Simulation summary

Calculations on Cd-doped rock-salt MgO (1 Cd replacing Mg in 16 formula units) (stress-free, space group Im-3m) with r2SCAN+rVV10 (remark: not checked against measurements) yield a mean bond length of Mg of 2.106 Å, a shortest bond of Mg of 2.003 Å, an effective coordination number of Mg of 6, a largest displacement of Mg from its ideal site of 0.03 Å, a mean bond length of Cd of 2.227 Å and a shortest bond of Cd of 2.227 Å.